Computed values

| crystal | case | functional | remark | Hf-F distance at the transition state (a bond that the reaction forms) [Å] | O-H distance at the transition state (a bond that the reaction forms) [Å] | F-H distance at the transition state (a bond that the reaction breaks) [Å] | O-Hf distance at the transition state (a bond that the reaction breaks, shorter of two) [Å] | O-Hf distance at the transition state (a bond that the reaction breaks, longer of two) [Å] | lower bound on the transition state's imaginary frequency [cm-1] |
|---|---|---|---|---|---|---|---|---|---|
| uncovered amorphous HfO2 surface | etch step *Hf + *OH + HF(g) → *Hf-F + H2O(g) (HF turning OH into H2O; once the site has reacted with 1 HF), surface area of 1.19 nm² per cell | r2SCAN+rVV10 | one patch of a glass that a learned potential made | 2.17 | 1.18 | 1.16 | 2.13 | 2.50 | 237 |